1. FeNiAs in Pm: r2SCAN meta-GGA log moment slope with log volume 0.76, hydrostatic bulk modulus 139 GPa
2. Sc5NiPt4 in P4/mmm: r2SCAN meta-GGA field gradient Vzz (Ni) 0.19 ×10²¹ V/m², field gradient's asymmetry (Ni) 0.00, quadrupole coupling size (Ni) 0.729 MHz, highest NQR line (Ni) 0.365 MHz
3. Zr2Pd in I4/mcm: r2SCAN meta-GGA nearest neighbours (Pd–Pd) 2.71 Å, nearest neighbours (Zr–Pd) 2.86 Å
4. ZrW6Mo in P4/mmm: r2SCAN meta-GGA (remark: metallic, and in good metals electrons carry most of the heat) bulk over shear modulus 2.24, longitudinal sound speed 5.17 km/s, transverse sound speed 2.73 km/s, mean sound speed 3.06 km/s, Debye temperature 358 K, minimum lattice thermal conductivity 0.92 W/(m K)
5. Pd8InP2 in C2/m: r2SCAN meta-GGA shear modulus 37.5 GPa, Young's modulus 104 GPa, Poisson ratio 0.39, density 10.1 g/cm³, hydrostatic bulk modulus 162 GPa, universal anisotropy index 1.5
6. HfTi2Zn3 in P-3m1: r2SCAN meta-GGA permittivity at 633 nm (ε1) -0.23, permittivity at 633 nm (ε2) 23
7. C16H13IN2S in P-1: r2SCAN+rVV10 field gradient Vzz (S) 18.9 ×10²¹ V/m², field gradient's asymmetry (S) 0.96, quadrupole coupling size (S) 31.7 MHz, highest NQR line (S) 18.1 MHz, field gradient Vzz (I) -2.05 ×10²¹ V/m², field gradient's asymmetry (I) 0.52
8. K2Li2PaS4 in C2/m: r2SCAN meta-GGA electron density of states mass 9.9 m_e, effective density of conduction states at 300 K 7.8e+20 per cm³, distance to the next conduction band of its spin 0.15 eV, hole density of states mass 27 m_e, effective density of valence states at 300 K 3.5e+21 per cm³, distance to the next valence band of its spin 2.14 eV